| formula | symmetry | functional | result |
|---|---|---|---|
| ZrCuSiAs | P4/nmm | phonons alone in r2SCAN, at 300 K | r2SCAN electron mean free path at room temperature 18.5 nm |
| La3AsO4(AsO4)(N3) | P1 | DFT-r2SCAN | electronic part of the relative permittivity (εel) 3.84 |